Simulation summary

Q: What does r2SCAN+rVV10 give for W3MoO12 in Pmmm (+1.6% biaxial strain in the (010) plane, other dimensions held) (remark: doubtful)?
A: The electron effective mass is 0.24 m0.

Q: What does r2SCAN give for Ti$_2$N$_2$Se in P-3m1?
A: The mass density is 5.245 g cm⁻³, the mean nearest-neighbor separation is 2.162 Å, the unit-cell edge length a is 3.413 Å, the c-axis lattice parameter is 6.362 Å and the average of the 12 shortest interatomic distances from the Se site is 2.932 Å.

Q: What does HSE06 give for ordered Mg$_{0.5}$Cd$_{0.5}$Se in P4/mmm?
A: The calculated minimum direct band gap is 1.449 eV.

Task: estimate the MGGAC result for tetragonal CHN (at 4 GPa) (remark: doubtful).
Answer: directional harmonic mean hole mass ⟨1/m$_h$*⟩⁻¹ 2.046 m0